DFT results

HSE06 run on Ag3TeSe4 [Pmn21], (110) surface, 11.0 Å film finished: valence band maximum below the vacuum level = 5.79 eV
vdW-DF-cx run on orthorhombic TlF3 (thallium(III) fluoride) [Pnma, no. 62], (010) face, 10.6-Å-thick slab finished: valence band maximum below the vacuum level = 9.47 eV
r2SCAN+rVV10 run on NaRhF6 [Fm-3m], (001) surface, 4.2 Å film finished: valence band maximum below the vacuum level = 7.85 eV
TM run on orthorhombic LaO2(010) [Amm2, no. 38], 7.4-Å-thick slab finished: valence band maximum below the vacuum level = 3.92 eV
rev-vdW-DF2 run on triclinic HgHI [P1, no. 1], 2D form, 2L finished: valence band maximum below the vacuum level = 6.24 eV
r2SCAN run on YZnPS, sheet finished: valence band maximum below the vacuum level = 6.46 eV
HSE03 run on cubic HfNiGe(110) [F-43m, no. 216], 12.3-Å-thick slab finished: valence band maximum below the vacuum level = 4.13 eV
r2SCAN run on trigonal Cd6S2Se3Te(10-10) [P31m, no. 157], 12.9-Å-thick slab finished: valence band maximum below the vacuum level = 6.00 eV